First-principles data

Q: What does DFT-r2SCAN give for N_O near the a-SiO2/a-InGaZnO4 interface (1.3 Å into the amorphous InGaZnO4 from interface 1) (remark: one site in one model; a metastable level in HSE06; the glass itself may hold the carrier; the same calculation in HSE06 missed its lab check)?
A: The (+1/0) charge transition level above the VBM of amorphous InGaZnO4 is 0.33 eV.